Calculated properties

We ran PET-OMat-S (machine-learned potential) on Hf1 Nb1 O4 (I4₁md, #109) and found that its volume per atom is 12.6 Å3/atom.
When Fe2 Mn1 Si1 (Fm3̄m, #225) (ε_biax = +0.8% in the (110) plane) is calculated with DFT (PBEsol), the calculated band gap is 0.00 eV.
We ran r2SCAN-L on Ba1 Ge2 Ir1 Ru1 (I4̄m2, #119) and found that its enthalpy of formation is -0.60 eV/atom.
We ran DFT (PBEsol) on Y6MoO12 (R-3) (+3% shear strain between [11-20] and [1-100]) and found that its lowest optical-branch frequency at the BZ center (negative for an imaginary mode) is 104.9 cm-1, its one-third of the trace of the high-frequency dielectric tensor is 4.918 and its directionally averaged long-wavelength refractive index is 2.218.
When Br5 Li3 Tl2 (C2/m, #12) (+1% biaxial strain parallel to (001), zero out-of-plane strain) is calculated with r2SCAN meta-GGA (remark: without LO-TO splitting), the ω_max(Γ) is 336 cm-1.
We ran HSE06 hybrid DFT on Al2 N5 Sc3 (C2/m, #12) and found that its density is 4.237 g/cm3, its mean nearest-neighbour distance is 2.094 Å, its length of lattice vector a is 10.15 Å, its b-axis length is 3.069 Å, its unit-cell edge length c is 7.495 Å and its angle β between the conventional lattice vectors a and c is 119.7 degrees.
We ran PET-OMat-S (machine-learned potential) on Ni3 Ti1 (Fmmm, #69) and found that its largest normal-mode wavenumber at the simulation cell's Brillouin-zone center is 271.8 cm-1.
We ran PET-OMat-S (machine-learned potential) on Al1 Mo1 Ni1 Ru1 (F4̄3m, #216) and found that its lowest optical-branch frequency at the BZ center (negative for an imaginary mode) is 109.4 cm-1.
We ran PET-OMat-S (machine-learned potential) on LiBaInBi2 (I-4m2) and found that its K0 is 31 GPa.
When Al4 Co1 Cu1 Ir2 (C222, #21) is calculated with PET-OMat-S (machine-learned potential), the K0 is 173 GPa.
We ran HSE06 hybrid DFT on N2 Nb1 Y1 (P6₃/mmc, #194) and found that its calculated minimum vertical band gap is 0.738 eV, its modulus of rigidity (Hill average) is 177.7 GPa, its Young's modulus E in the Hill approximation is 433.1 GPa, its elastic stiffness c11 is 477.0 GPa, its elastic stiffness c12 is 145.8 GPa and its elastic stiffness c13 is 129.2 GPa.
When Hf3 Nb1 Ru2 Zn2 (I4mm, #107) is calculated with HSE06 hybrid DFT, the enthalpy of formation is -0.43 eV/atom.
When Mo1 Pt1 (P6̄m2, #187) (lattice parameters set to MoRu values) is calculated with HSE06 hybrid DFT, the lowest optical-branch frequency at the BZ center (negative for an imaginary mode) is 165.8 cm-1.
When Cd1 Cs2 S2 (Ibam, #72) is calculated with DFT (PBEsol) (remark: doubtful), the reciprocal of the direction-averaged inverse hole effective mass is 1.792 m_0.
When Mo1 O6 Ti1 V2 (R3, #146) (ε_biax = +2.4% in the (112̄0) plane) is calculated with LDA+U, the highest spin magnetic moment among all atomic sites is 1.981 μB.
When Sn4TiS4Se6 (P3m1) (at 2 GPa) is calculated with rVV10 (remark: without LO-TO splitting), the ω_max(Γ) is 314 cm-1.
We ran DFT (PBEsol) on Ag2 Ga1 Si1 Y1 (Cmcm, #63) and found that its electronic density of states near the Fermi level (within about 0.4 eV) is 0.338 states/eV per atom and its largest normal-mode wavenumber at the simulation cell's Brillouin-zone center is 387.0 cm-1.
When Hf3 Zr1 (Pmm2, #25) is calculated with PET-OMAD-S (machine-learned potential) (remark: without LO-TO splitting), the ω_max(Γ) is 141 cm-1.
When InAlWO6 (P-31c) is calculated with r2SCAN+D3(BJ), the lowest optical-branch frequency at the BZ center (negative for an imaginary mode) is 106.2 cm-1, the one-third of the trace of the high-frequency dielectric tensor is 4.594, the directionally averaged long-wavelength refractive index is 2.143 and the Δn (ne − no) is -0.110.
When Au3 W1 (P4/nmm, #129) is calculated with MACE-MPA-0 (machine-learned potential), the enthalpy of formation is 0.19 eV/atom.
We ran DSH+SOC on Ag5 Br1 I4 (I4/mmm, #139) and found that its calculated minimum vertical band gap is 3.393 eV.
When Ga2 Mo1 Rh3 (P4/mmm, #123) is calculated with HSEsol, the electronic density of states near the Fermi level (within about 0.2 eV) is 0.276 states/eV per atom, the modulus of rigidity (Hill average) is 132.8 GPa, the Young's modulus E in the Hill approximation is 341.6 GPa, the elastic stiffness c11 is 469.2 GPa, the elastic stiffness c12 is 137.7 GPa and the elastic stiffness c13 is 202.1 GPa.
We ran DFT (PBEsol) on GaPO2Se2 (P1) (remark: without LO-TO splitting) and found that its ω_max(Γ) is 985 cm-1.
When Hf1 Mg1 N2 (R3̄m, #166) is calculated with DFT (PBEsol) (remark: without LO-TO splitting), the ω_max(Γ) is 647 cm-1.
When Al1 Ga2 In1 N6 Sc2 (Pm, #6) is calculated with HSE06 hybrid DFT, the largest normal-mode wavenumber at the simulation cell's Brillouin-zone center is 702.4 cm-1 and the energy of mixing ΔE_mix (reference states: Sc₂InGa₃N₆ and Sc₂InAl₃N₆, both in space group Pm) is 7.84 meV per atom.
We ran PBEsol+DMFT on Co2 Fe1 Ge1 (P4/mmm, #123) and found that its max. long-lived d moment (PM state) is 2.455 μB and its largest instantaneous d-shell magnetic moment is 2.678 μB.
When Mg2 Se1 Te1 (I4̄2d, #122) (ε_biax = +1.2% in the (001) plane) is calculated with GLLB-SC, the calculated minimum vertical band gap is 4.374 eV.
When Br4 Rb2 S1 (I4/mmm, #139) is calculated with r2SCAN meta-GGA, the lowest optical-branch frequency at the BZ center (negative for an imaginary mode) is 27.02 cm-1.
We ran B1WC on Hg1 Pb3 S2 Te2 (P3m1, #156) and found that its calculated band gap is 0.69 eV.
We ran r2SCAN meta-GGA on Cu1 Li2 S4 Sb1 (I4̄, #82) and found that its reciprocal of the direction-averaged inverse hole effective mass is 0.806 m_0, its largest normal-mode wavenumber at the simulation cell's Brillouin-zone center is 379.1 cm-1 and its energy of mixing ΔE_mix (reference states: Cu₃SbS₄ and Li₃SbS₄, both in space group I4̄2m) is 1.612 meV per atom.
When S1 Se1 Zn2 (R3m, #160) is calculated with optB88-vdW, the volume per atom is 22.1 Å3/atom.
When Au1 Pd1 (Pmmn, #59) is calculated with DFT (PBEsol), the K0 is 190 GPa.